First-principles data

amorphous HfO2 with 6.7 OH groups/nm², surface O atom (bonded to 2 Hf, and to C of the adsorbate; 2.3 Å below the adsorbate-free surface's top heavy atom) beside intact adsorbed CF2, surface concentration Γ = 0.84 nm⁻²
functional: r²SCAN on r²SCAN+rVV10 geometries
remark: one small patch, and a learned potential made the glass; partly dissociated, with a bond stretched by over 18%; at best metastable, as a reacted form is lower; a bond of the surface opens
ground-state q_Bader(O): -1.30 e
Bader charge of O with the core hole (hole charge included): -0.76 e